DFT results

formula & system & method & remark & vertical detachment energy of the anion [eV] \\
\hline
gaseous Hf(SiH3)(NMe2)3 & name: tris(dimethylamido)(silyl)hafnium & ωB97M-V//ωB97X-D3(BJ) & not checked against measurements; the ion is at best metastable & 0.41 \\